Calculated properties

With rVV10, we obtain for W3Te5Se [Cm] a lowest optical phonon at the zone centre (negative if imaginary) of 27.88 cm⁻¹.

With SevenNet-l3i5 (machine-learned potential), we obtain for InAuCu2Sn8 [I4/mmm] a lowest optical phonon at the zone centre (negative if imaginary) of 31.22 cm⁻¹.

With r2SCAN meta-GGA, we obtain for MnFeInGa [Pmmm] (-3% equibiaxial strain in (010), other strain components zero) a lowest optical phonon at the zone centre (negative if imaginary) of 119.6 cm⁻¹.

With PET-OMat-S (machine-learned potential), we obtain for MgIn2P2 [R-3m] a lowest optical phonon at the zone centre (negative if imaginary) of 59.17 cm⁻¹.

Calculations on LaIrGa5 [P4/mmm] with DFT (PBEsol) yield a lowest optical phonon at the zone centre (negative if imaginary) of 74.75 cm⁻¹.

Calculations on AgAuSe2 [C2/m] with DFT (PBEsol) yield a lowest optical phonon at the zone centre (negative if imaginary) of 47.55 cm⁻¹.

With r2SCAN meta-GGA, we obtain for Cr3N [P6322] (-1.5% equibiaxial strain in (0001)) a lowest optical phonon at the zone centre (negative if imaginary) of 136.0 cm⁻¹.

With PET-OMat-S (machine-learned potential), we obtain for cupric molybdate-III (-3% equibiaxial strain in (010)) (remark: not the ground state) a lowest optical phonon at the zone centre (negative if imaginary) of 99.14 cm⁻¹.